First-principles data

HSEsol run on ScBiS₂ (scandium bismuth sulfide) [No. 15] finished: theoretical bandgap = 0.00 eV
HISS run on Mn-Ni-Zn compound Mn₂Ni₄Zn₃ [No. 12], (001) surface plane, 7.4 Å film finished: magnetic moment = 1.15 μB/atom
r2SCAN run on La₃NTe₃ [No. 12], substitutional phosphorus impurity at the nitrogen site (P_N), 1 in 4 finished: cell length a = 8.894 angstrom, lattice constant b = 13.33 angstrom, lattice parameter c = 8.003 angstrom, mean dopant–neighbour distance over the 4 closest atoms = 2.704 angstrom, atomic volume change ΔΩ/Ω0 = 3.515 %
LDA run on 2H-NbSe2 [P63/mmc], Al substituting for Nb, 1 in 8 (remark: doubtful: it includes the strain energy of another functional's geometry) finished: substitution energy = 2.45 eV